| compound | symmetry | case | method | result |
|---|---|---|---|---|
| TaNbCN | R3m | - | PBEsol | lattice parameter a 3.127 Å; unit cell dimension c 15.36 Å; calculated density 11.49 g/cm³; mean nearest-neighbour distance 2.179 Å; shortest interatomic distance 2.154 Å |
| H-phase Ti2CS | - | V_Ti^{0} center, 32 atoms per supercell | SCAN | electronic density of states near the Fermi level (within about 0.4 eV) 0.323 states/eV per atom |
| Pb2SSe | P4/mmm | (110) surface, 12.0 Å film | LDA | CBM depth below vacuum 3.67 eV |
| IrCo3Si4 | R3 | - | PBEsol | formation energy from the elements -0.69 eV atom⁻¹ |
| In2V2O3S3 | C2 | Cl_S center (4-fold site), 11.1% Cl-doped | r2SCAN | electronic density of states near the Fermi level (within about 0.4 eV) 0.207 states/eV per atom; spin polarization around the Fermi energy 72.21 %; net magnetic moment of the simulation cell (spin only) 12.49 μ_B; maximum atom-resolved spin moment 1.511 μ_B |
| BaCuF4(010) surface | Cmc2_1 | 14.3 Å slab | PBEsol | mean nearest-neighbour distance 2.082 Å; vertical distance between the film's topmost and bottommost nuclei 12.64 Å; shortest interatomic distance 1.907 Å |
| antimony selenide | - | Hg_Sb center in a sheet, substitution level 1/14 | PBEsol | substitution energy 0.59 eV |
| L10 PdAu | - | - | PBEsol | enthalpy of mixing ΔH_mix with respect to pure Fm-3m gold and Fm-3m palladium -51.31 meV/atom |